Calculated properties

| formula | space group | system | theory | result | experiment |
|---|---|---|---|---|---|
| Zn8MnTa15N32 | P1 | (1-11) surface | DFT-r2SCAN | surface energy 1.7 J/m2 | - |
| rhombohedral P2Se6Zr | R3 | - | DFT-HSE06 | calculated least direct gap 2.32 eV; calculated band gap with spin-orbit coupling 2.22 eV | - |
| (10-1) triclinic Cd8CrHg3Te12 surface | P1 | - | r2SCAN+rVV10 | surface energy 0.3 J/m2 | - |
| monoclinic As4Mg3Pd7 | C2/m | - | DFT-r2SCAN | shear modulus 29 GPa; Young's modulus 80 GPa | - |
| BaTh31 | Pm-3m | - | DFT-r2SCAN | net magnetic moment 0.0 μB/atom | - |
| SrNi2Pt3 | P6/mmm | (21-31) surface | DFT-r2SCAN | work function 4.1 eV | - |
| triclinic Cu8Ir8MgO48Sr15 | P1 | - | DFT-PBEsol | formation energy -1.6 eV/atom | - |
| cubic zinc peroxide | - | - | DFT-HSE06 | calculated least direct gap 4.64 eV; density 5.55 g/cm³; energy above competing phases 255 meV/atom | density 5.5 g/cm³ |
| hexagonal C3Hf4Pd | P63/mmc | - | DFT-r2SCAN | bulk modulus 202 GPa | - |
| triclinic AuO6Sc3 | P-1 | - | r2SCAN+rVV10 | density 6.25 g/cm³; energy above competing phases 8 meV/atom; cohesive energy 6.33 eV/atom | - |
| Y4RuCd | F-43m | - | DFT-r2SCAN | net magnetic moment 0.0 μB/atom | - |
| monoclinic silver indium tungstate | P2/c | - | r2SCAN+rVV10 | net magnetic moment 0.0 μB/atom | - |
| tetragonal Cd4SSe2Te | I-42m | - | r2SCAN with spin-orbit coupling | band gap with spin-orbit coupling in r2SCAN 1.01 eV | - |
| (111) monoclinic C2Sm2Te surface | C2/m | slab: large | the study of adsorption in HSE06 (starting from r2SCAN's structures) | adsorption energy of H by HSE06 0.16 eV | - |
| hexagonal Hf5Si3 | P63/mcm | - | DFT-PBEsol | density 11.26 g/cm³; energy above competing phases 34 meV/atom; states at Fermi level 0.38 per eV per atom | density 10.837 g/cm³ (X-ray) |
| orthorhombic B3InO6 | Ibam | element: O | DFT-r2SCAN | energy of a vacancy of O in a face 4.92 eV | - |
| (10-10) hexagonal As3CaRh6Si surface | P-6m2 | - | RPA, on RPBE's structures | adsorption energy of CO in the RPA -1.95 eV | - |
| chalcopyrite lithium gallium telluride | - | - | G0W0 with spin-orbit coupling | calculated band gap 2.7 eV | band gap 2.41 eV (chalcopyrite, single crystal, 298 K) |
| GdScO2 | R-3m | - | DFT-r2SCAN | net magnetic moment 0.0 μB/atom | - |
| orthorhombic CaTiO3 | Pnma | - | DFT-r2SCAN | energy of a vacancy of O in a face 5.48 eV | - |
| Mg2Pb | Fm-3m | - | DFT-r2SCAN | calculated least direct gap 0.66 eV | - |
| ScSb3Te6 | R-3m | Si on Te's site | r2SCAN+rVV10, against HSE06's band edges | defect's deepest level, from the nearer band edge 0.13 eV | - |
| Mg6VO8 | Fm-3m | - | r2SCAN+U | shear modulus 95 GPa; Young's modulus 235 GPa | - |
| (11-20) rhombohedral Mo5Ta2 surface | R-3m | - | DFT-r2SCAN | work function 4.6 eV | - |